First-principles data

RPBE//rev-vdW-DF2 gives the reaction Al(EtCp)Cl* → AlCl* + (EtCp)* on Al-terminated NiAl(100) (remark: this method puts whole depositions too far uphill; an adsorbate's ring lies on the surface, and has nearly left its metal) a ΔE of reaction with adsorbates at infinite separation of -1.38 eV.

r2SCAN+rVV10//rev-vdW-DF2 predicts that the dissociation of adsorbed CH<sub>3</sub>CH<sub>2</sub>I into CH<sub>3</sub>CHI* and H* on Ir(111) bearing 1.9 hexafluoroacetylacetonate per nm² (1.61 nm² cell, hfac: hexafluoroacetylacetonate) (remark: not checked against measurements) has a ΔE of reaction with adsorbates at infinite separation of 0.02 eV.

rev-vdW-DF2 gives CH<sub>3</sub>CH<sub>2</sub>OH(ads) → CH<sub>2</sub>CH<sub>2</sub>OH(ads) + H(ads) on Mo(110) at a PhEt precoverage of 1.7 nm⁻² (1.75 nm² cell, PhEt: ethylbenzene) (remark: not checked against measurements; the search may have missed a lower arrangement of the layer) a ΔE of reaction with adsorbates at infinite separation of -0.48 eV.

optB88-vdW//rev-vdW-DF2 gives CCHCHCHCC(a) → CCCHCHCC(a) + H(a) on the Rh(100) facet (remark: not checked against measurements) a ΔE of reaction with adsorbates at infinite separation of -0.03 eV.

rev-vdW-DF2 predicts that loss of one Cl atom from adsorbed CH<sub>3</sub>Cl to the surface, forming CH<sub>3</sub>* and Cl*, on Si-terminated Mo<sub>5</sub>Si<sub>3</sub>(110) (remark: not checked against measurements) has a ΔE of reaction with adsorbates at infinite separation of -1.92 eV.

r2SCAN on r2SCAN+rVV10 geometries predicts that the reaction Si-O + HCl → Si-Cl + H-O of one molecule with one Si-O bond in non-crystalline SiO<sub>2</sub> of normal mass density from a bond-switching simulation (for one representative 1.62 Å Si–O bond, attacked Si coordinated by 4 O, leaving O by 2 Si, Si–O–Si angle 156°) (remark: the same calculation in r2SCAN+rVV10 missed its lab check on reaction energies; the glass is a bond-switching model; the attacked bond doesn't fully break) has a product-state energy with the free molecule plus empty glass as the zero of energy (negative = more stable) of 1.50 eV.

rev-vdW-DF2 predicts that loss of one H atom from adsorbed AlHF to the surface, forming AlF* and H*, on Al-terminated Ni<sub>2</sub>Al<sub>3</sub>(10-11) (remark: this method puts whole depositions too far uphill) has a ΔE of reaction with adsorbates at infinite separation of -0.19 eV.

rev-vdW-DF2 gives the reaction Al(N(CH3)2)Cl* → Al(N(CH3)2)* + Cl* on Al/Cu-terminated η2-CuAl(001) (axes b < c < a) (remark: this method puts whole depositions too far uphill) a ΔE of reaction with adsorbates at infinite separation of 0.22 eV.

HSE06-D3(BJ)//r2SCAN+rVV10 predicts that the etch step (*N)2SiF2 + HF(g) → (*N)SiF3 + *NH (HF breaking the Si-N back bond, with a neighbouring group of the surface as the proton's relay; once the site has reacted with 1 HF) on β-Si<sub>3</sub>N<sub>4</sub>(10-10) with a mixed termination of 4.5 NH<sub>2</sub> nm⁻² and 4.5 NH nm⁻² (periodic slab with a lateral area of 1.32 nm²) (remark: not checked against measurements; other bonds change too) has an energy of reaction from isolated reactants to product at the most favorable site sampled of -1.17 eV.

RPBE//rev-vdW-DF2 gives H<sub>2</sub>O<sub>2</sub>(a) → OOH(a) + H(a) on the Pt(111) facet (remark: not checked against measurements) a ΔE of reaction with adsorbates at infinite separation of 0.40 eV.